According to r2SCAN+rVV10, the reaction WF4* → WF3* + F* (further dissociation; following WF6 → WF5* + F* and then WF5* → WF4* + F*; the grafted W is bonded to five Co of the surface) on bare Co(0001) (0.84 nm² cell) has a W-F distance at the transition state (a bond that the reaction breaks) of 2.81 Å and a lower bound on the transition state's imaginary frequency of 39 cm-1.